r2SCAN0 gives Mg2STe (I-42d) (at 3 GPa) a V/N of 25.9 Å³/atom.
GFN1-xTB (tight binding) predicts that ordered InP$_{0.6}$As$_{0.2}$Sb$_{0.2}$ (Cm) has a V/N of 28.2 Å³/atom.
r²SCAN gives ordered Ta$_{0.5}$Nb$_{0.5}$W$_{0.5}$Mo$_{0.5}$ (P4mm) a near-Fermi-level density of states (DOS, window half-width ≈ 0.2 eV) of 0.639 states/eV per atom, an average band velocity magnitude at E$_F$ of 6.927 10⁵ m/s, a direction-averaged Drude plasma frequency of 7.806 eV, a free-carrier plasma energy in the ab plane of 7.855 eV, a Drude plasma energy ħω_p along the c axis of 7.708 eV and an orientationally averaged ρλ figure of merit of 7.207 10⁻¹⁶ Ω m².
HSE12s gives MoPt2Ag (P4/mmm) (remark: without LO-TO splitting) a top zone-centre optical mode of 238 cm^-1.
HSE06 predicts that Ga4PAs2Sb (Pmm2) (remark: doubtful) has a directionally averaged hole effective mass (harmonic mean) of 0.292 m_0.
M05-2X gives wurtzite cadmium selenide (+2% uniaxial deformation along [1-100]) a calculated smallest direct gap of 3.788 eV. In the lab, unstrained CdSe (P63mc) shows a band gap of 1.8 eV (295 K).
rVV10 gives BiInSb$_2$S$_6$ (R3m) a lowest Γ-point phonon frequency excluding acoustic modes (imaginary reported as negative) of 20.33 cm^-1.
r²SCAN gives In$_3$Zn$_2$Sn (P4/mmm) a V/N of 22.5 Å³/atom.
MACE-MPA-0 (machine-learned potential) gives TiPtAg (I4mm) a V/N of 16.5 Å³/atom.
PET-OMAD-S (machine-learned potential) gives Pb$_7$S$_2$Se$_2$Te$_3$ (C2/m) a Voigt–Reuss–Hill shear modulus of 23.78 GPa, a VRH Young's modulus of 60.68 GPa, a Poisson's ratio (Hill) of 0.276, a longitudinal wave velocity of the polycrystalline aggregate of 3.061 km s⁻¹, a v$_t$ (polycrystal) of 1.702 km s⁻¹ and a Debye temperature Θ$_D$ from the average sound velocity of 182.2 K.
PET-OMAD-S (machine-learned potential) gives SnSi9 (Imm2) a V/N of 21.2 Å³/atom.
PBEsol gives NiAs-type aluminum arsenide (+2% uniaxial deformation along [0001]) (remark: doubtful) a total energy per atom referenced to zero strain of 2.123 meV atom⁻¹.
TASK predicts that ordered Mg$_{0.5}$Zn$_{0.5}$SiSb$_2$ (I-4) has a directionally averaged hole effective mass (harmonic mean) of 0.184 m_0.
r2SCAN+rVV10 predicts that ZrMo$_2$Te$_6$ (P-31m) has a V/N of 27.1 Å³/atom.
HSE06 gives ordered GaAlTe$_{1.5}$Se$_{1.5}$ (Cm) (cell parameters taken from Ga$_2$Al$_2$Te$_3$S$_3$) a calculated smallest direct gap of 1.732 eV.
LDA predicts that ordered MoS$_{0.5}$SeTe$_{0.5}$ (Pm) (remark: doubtful) has a CBM effective mass of 0.60 m_0.